{"compound": "BN", "space_group": "F-43m", "system": "Mg on B's site next to Si on B's site, charge +1, spin 1/2, about Cs symmetry, nucleus: N with 4 B at 1.56 to 1.57 Å, 2.32 Å from the atom with the most spin", "method": "hybrid DFT (HSE06)", "isotropic hyperfine parameter A_iso of ¹⁴N [MHz]": 5.60, "axial part b of the ¹⁴N hyperfine interaction (A∥ = a_iso + 2b) [MHz]": 4.70, "¹⁴N nuclear quadrupole coupling constant [MHz]": 0.61, "η": 0.08, "site spin magnetisation (Voronoi-cell integration) [electrons]": 0.072, "s-orbital spin population in the atom's PAW sphere [electrons]": 0.003}
{"compound": "gas-phase oxidative addition Pt(acac)2 + N2H4 → Pt(acac)2(NH2)2", "system": "acac: acetylacetonate", "method": "ωB97M-V//ωB97X-D3(BJ)", "remark": "spin-contaminated", "Eckart-barrier tunneling enhancement factor at the highest saddle point at 100 °C": 1.3, "Eckart-barrier tunneling enhancement factor at the highest saddle point at 200 °C": 1.2, "Eckart-barrier tunneling enhancement factor at the highest saddle point at 300 °C": 1.1, "Eckart-barrier tunneling enhancement factor at the highest saddle point at 400 °C": 1.1}
{"compound": "Mg+Sn co-substituted GaN in the zinc blende structure (cation site fractions: Mg 4.17%, Sn 4.17%)", "system": "fully relaxed Ga44Mg2Sn2N48 supercell, one special quasi-random structure", "method": "DFT-PBEsol", "remark": "not checked against measurements", "energy relative to the wurtzite phase [meV per formula unit]": 20.7}
{"compound": "wurtzite AlN", "space_group": "P63mc", "system": "Ga on Al's site next to a vacancy of Al, charge -2, spin 1/2, about Cs symmetry, nucleus: N with 3 Al at 1.79 to 1.80 Å, 3.49 Å from the atom with the most spin", "method": "hybrid DFT (HSE06)", "remark": "rough, as it's sensitive to the k-mesh", "isotropic hyperfine parameter A_iso of ¹⁴N [MHz]": 1.13, "axial part b of the ¹⁴N hyperfine interaction (A∥ = a_iso + 2b) [MHz]": 1.18}